| crystal | symmetry | system | theory | remark | highest Γ-point phonon frequency [cm^-1] |
|---|---|---|---|---|---|
| Ti₃Bi₂ | R3̄m | - | r2SCAN | without LO-TO splitting | 242 |
| Mg2HgZn2Se5 | R3m | +3% uniaxial strain along [11-20] | HSE06 | without LO-TO splitting | 318 |
| PbHg5Se2Te4 | Cm | at 2 GPa | PET-OMat-S+D3(BJ) (machine-learned potential) | without LO-TO splitting | 187 |
| HfMoS₃Te | P3m1 | - | rVV10 | without LO-TO splitting | 330 |